{"compound": "FeCoSi", "space_group": "P3m1, #156", "method": "MGGAC", "mean density of states in a window of roughly ±0.2 eV centred on E_F [states/eV per atom]": 0.251, "DOS spin polarization near E_F [%]": 78.01, "highest spin moment of any atom [Bohr magnetons]": 2.925}
{"compound": "ZrGaMg2", "space_group": "I4/mmm, #139", "method": "GGA-PBEsol", "mean density of states in a window of roughly ±0.2 eV centred on E_F [states/eV per atom]": 1.006, "Fermi velocity averaged over the Fermi surface [10⁵ m/s]": 3.176}
{"compound": "YNiAu4", "space_group": "F-43m, #216", "system": "on the lattice of YPdAu4", "method": "HSE", "mean density of states in a window of roughly ±0.2 eV centred on E_F [states/eV per atom]": 0.541}
{"compound": "NbNi7", "space_group": "P-6m2, #187", "method": "HSE", "mean density of states in a window of roughly ±0.2 eV centred on E_F [states/eV per atom]": 0.436}
{"compound": "epsilon-Cu3Sn", "space_group": "Pmmn, #59", "system": "+4.5% shear strain between [010] and [100]", "method": "GGA-PBEsol", "mean density of states in a window of roughly ±0.2 eV centred on E_F [states/eV per atom]": 0.264, "energy difference ΔE with respect to the unstrained lattice [meV/atom]": 5.595, "shear stress [GPa]": 2.780}
{"compound": "Hf2Cr", "space_group": "C2/m, #12", "method": "r²SCAN", "mean density of states in a window of roughly ±0.2 eV centred on E_F [states/eV per atom]": 0.744}
{"compound": "BaAg2SbSi", "space_group": "I4mm, #107", "method": "r²SCAN", "mean density of states in a window of roughly ±0.2 eV centred on E_F [states/eV per atom]": 0.254}
{"compound": "Lu3CAs", "space_group": "Cmcm", "system": "on the lattice of Sc3CAs", "method": "r²SCAN", "mean density of states in a window of roughly ±0.2 eV centred on E_F [states/eV per atom]": 0.611}
{"compound": "Lu2IrCo", "space_group": "P4/mmm, #123", "system": "at 5 GPa", "method": "LAK", "mean density of states in a window of roughly ±0.2 eV centred on E_F [states/eV per atom]": 0.331, "Fermi velocity averaged over the Fermi surface [10⁵ m/s]": 6.040, "DOS spin polarization near E_F [%]": 4.58, "highest spin moment of any atom [Bohr magnetons]": 1.392}
{"compound": "PdNi2In", "space_group": "P4/mmm, #123", "system": "-1% biaxial strain in the (001) plane", "method": "r²SCAN", "mean density of states in a window of roughly ±0.2 eV centred on E_F [states/eV per atom]": 0.731, "Fermi velocity averaged over the Fermi surface [10⁵ m/s]": 3.055, "DOS spin polarization near E_F [%]": -68.18, "highest spin moment of any atom [Bohr magnetons]": 0.431, "energy difference ΔE with respect to the unstrained lattice [meV/atom]": 1.737, "mean in-plane stress σ_∥ (positive = tensile) [GPa]": -2.038}
{"compound": "ordered Sc3Te0.5Se0.5", "space_group": "Amm2, #38", "system": "+1% biaxial strain in the (001) plane", "method": "rMS-RPBEl", "remark": "doubtful: the average over energy may be far from the value at the Fermi level itself, and can even change the other way", "mean density of states in a window of roughly ±0.2 eV centred on E_F [states/eV per atom]": 1.113}
{"compound": "AgSn", "space_group": "Pm-3m, #221", "method": "revTPSS", "mean density of states in a window of roughly ±0.2 eV centred on E_F [states/eV per atom]": 0.351, "Fermi velocity averaged over the Fermi surface [10⁵ m/s]": 12.39}
{"compound": "Pd2CoSn4", "space_group": "C2/m, #12", "system": "+1.5% biaxial strain in the (001) plane", "method": "GGA-PBEsol", "mean density of states in a window of roughly ±0.2 eV centred on E_F [states/eV per atom]": 0.459, "energy difference ΔE with respect to the unstrained lattice [meV/atom]": 2.708, "mean in-plane stress σ_∥ (positive = tensile) [GPa]": 1.437}
{"compound": "MgCuZn2Se4", "space_group": "I-42m, #121", "system": "-1% uniaxial strain along [100]", "method": "r²SCAN", "remark": "doubtful: the average over energy may be far from the value at the Fermi level itself, and can even change the other way", "mean density of states in a window of roughly ±0.2 eV centred on E_F [states/eV per atom]": 0.648}
{"compound": "Cu2AsCl", "space_group": "P3m1, #156", "system": "at 4.5 GPa", "method": "r²SCAN", "mean density of states in a window of roughly ±0.2 eV centred on E_F [states/eV per atom]": 0.363, "Fermi velocity averaged over the Fermi surface [10⁵ m/s]": 5.118}
{"compound": "CoIrGe2", "space_group": "P2_1, #4", "system": "+1.6% uniaxial strain along [001], other dimensions held", "method": "GGA-PBEsol", "mean density of states in a window of roughly ±0.2 eV centred on E_F [states/eV per atom]": 0.391}
{"compound": "Co3CuNi4", "space_group": "Cm, #8", "system": "-3% biaxial strain in the (001) plane", "method": "r²SCAN", "mean density of states in a window of roughly ±0.2 eV centred on E_F [states/eV per atom]": 0.868, "DOS spin polarization near E_F [%]": -69.54, "highest spin moment of any atom [Bohr magnetons]": 1.974, "energy difference ΔE with respect to the unstrained lattice [meV/atom]": 28.79, "mean in-plane stress σ_∥ (positive = tensile) [GPa]": -15.02}
{"compound": "β-Sn", "space_group": "I4_1/amd, #141", "method": "AM05", "mean density of states in a window of roughly ±0.2 eV centred on E_F [states/eV per atom]": 0.483, "Fermi velocity averaged over the Fermi surface [10⁵ m/s]": 12.59}
{"compound": "V6MoFe", "space_group": "Pm-3, #200", "method": "GGA-PBEsol", "mean density of states in a window of roughly ±0.2 eV centred on E_F [states/eV per atom]": 1.035, "relative energy vs. the P4/mmm polymorph [meV/atom]": 59.14}
{"compound": "TiV2W", "space_group": "Immm, #71", "method": "vdW-DF3-opt2", "mean density of states in a window of roughly ±0.2 eV centred on E_F [states/eV per atom]": 1.378, "Fermi velocity averaged over the Fermi surface [10⁵ m/s]": 3.091}
{"compound": "Hf2MnCo3", "space_group": "R-3m, #166", "system": "-1.5% biaxial strain in the (0001) plane", "method": "LDA", "mean density of states in a window of roughly ±0.2 eV centred on E_F [states/eV per atom]": 1.099, "DOS spin polarization near E_F [%]": 4.63, "highest spin moment of any atom [Bohr magnetons]": 1.223}
{"compound": "Ta2Pt", "space_group": "I4/mcm, #140", "method": "rSCAN", "mean density of states in a window of roughly ±0.2 eV centred on E_F [states/eV per atom]": 0.644}
{"compound": "Mg2Zr2PdPtIn2", "space_group": "P-4m2", "method": "r2SCAN+rVV10", "mean density of states in a window of roughly ±0.2 eV centred on E_F [states/eV per atom]": 0.344}
{"compound": "Ti2Co2Cu2PbAl", "space_group": "P-4m2, #115", "system": "on the lattice of Ti2Co2Cu2GaAl", "method": "r²SCAN", "mean density of states in a window of roughly ±0.2 eV centred on E_F [states/eV per atom]": 0.548}